Calculated properties

ordered Rb₂Mg₀.₅Cd₀.₅Pb in No. 12 by r2SCAN → Rb 4p electron count per atom (filled states) 6.0, centre of gravity of the occupied Rb 4p states with respect to the top of the valence band -12.68 eV, Cd 4d electron count per atom (filled states) 10, centre of gravity of the occupied Cd 4d states with respect to the top of the valence band -8.84 eV, Pb 6s electron count per atom (filled states) 1.8, centre of gravity of the occupied Pb 6s states with respect to the top of the valence band -7.91 eV
BaYSn₂ in No. 123 by r2SCAN → Ba 5p electron count per atom (filled states) 6.0, occupied Ba 5p band centre relative to EF -14.43 eV, Y 4d electron count per atom (filled states) 2.1, occupied Y 4d band centre relative to EF -2.28 eV, Sn 5s electron count per atom (filled states) 1.5, occupied Sn 5s band centre relative to EF -7.23 eV
La₇SbAs₅ in No. 63 by r²SCAN+rVV10 → La 5d electron count per atom (filled states) 2.0, La 4f electron count per atom (filled states) 0.1, occupied La 4f band centre relative to EF -2.06 eV, Sb 5s electron count per atom (filled states) 1.5, occupied Sb 5s band centre relative to EF -9.28 eV, Sb 5p electron count per atom (filled states) 3.8
ZrRhIn₂ in No. 63 by r2SCAN → In 5p electron count per atom (filled states) 2.2, occupied In 5p band centre relative to EF -3.25 eV